Computed values

PBEsol predicts that Mo2CoPt5 (Amm2) has a ΔH_f of -0.2 eV/atom.